First-principles data

Q: What does DFT-PBEsol give for a neutral missing Al atom (V_Al) (next to 6 Al, 6 Co and 2 Cu) in Al6CuCo5 (Cmmm) (36-atom simulation cell, with respect to the elemental phases)?
A: The defect formation energy is 2.7 eV.